{"formula": "α-cristobalite SiO2(101) slab terminated by 4.9 single Si–OH groups per nm² of surface", "case": "etch step (*O)SiCl3 + HCl(g) + H2O(g) → *OH + H2O(g) + SiCl4(g) (HCl breaking the last Si-O back bond, with H2O as the proton's relay; once the site has reacted with 2 HCl), 1.63 nm² supercell", "xc": "r2SCAN+rVV10", "energy of the highest occupied state of the initial slab, referenced to vacuum [eV]": -8.18, "lowest unoccupied level of the slab relative to the vacuum level before reaction [eV]": -1.56, "highest occupied energy level of the slab relative to vacuum after the reaction step and removal of any gaseous product [eV]": -7.94, "vacuum-referenced energy of the slab's lowest unoccupied state after reaction and desorption of any volatile product [eV]": -1.46}